| compound | space group | system | functional | remark | mean density of states in a window of roughly ±0.4 eV centred on EF [states/eV per atom] |
|---|---|---|---|---|---|
| CaCu5 | P6/mmm | - | GGA-PBEsol | - | 0.390 |
| Ta3Pb | Pm-3n | Ta-site Zr, site fraction 1/24 | r²SCAN | doubtful | 0.859 |
| RuCuAl4 | P4/mmm | - | r²SCAN | - | 0.351 |
| TiTaMo2Si8 | C222 | Ga substituting for Si (next to 3 Mo, 5 Si, 1 Ta and 1 Ti), 12.5% Ga | optB88-vdW | - | 0.372 |
| MgB2Si2 | P21/c | neutral Mg vacancy, 30-atom cell | GGA-PBE | - | 0.277 |
| ScAgSn | P31m | neutral Sc-on-Sn antisite (next to 6 Ag and 3 Sc), 27-atom cell | r²SCAN | - | 0.501 |
| CaMg2 | P6_3/mmc | Ca-site Hf, site fraction 1/12 | GGA-PBEsol | - | 0.720 |
| InAl2N2P | P3m1 | Ge substituting for N (next to 1 Al), 1 in 8 | BLYP | - | 0.169 |
| WGeSi | I4mm | Ge-site Sb, site fraction 1/9 | GGA-PBEsol | - | 0.207 |
| Sr2ZnBi2 | Ibam | - | r2SCAN+D3(BJ) | - | 0.074 |
| Re4As6S3 | R3m | - | r²SCAN | doubtful | 0.065 |
| Ti3C2Ge | P63/mmc | In substituting for Ge, 1 in 8 | rSCAN | - | 0.294 |
| WReO6 | P4/mmm | Re-site vanadium, site fraction 1/4 | GGA-PBEsol | - | 0.125 |
| TiCoSi | P-62m | - | MS2 | - | 0.649 |
| CrTaSe4 | P-6m2 | Ta-site Zr, site fraction 1/4 | GGA-PBE | doubtful | 0.461 |
| Si2CGe | P3m1 | - | LAK | - | 0.098 |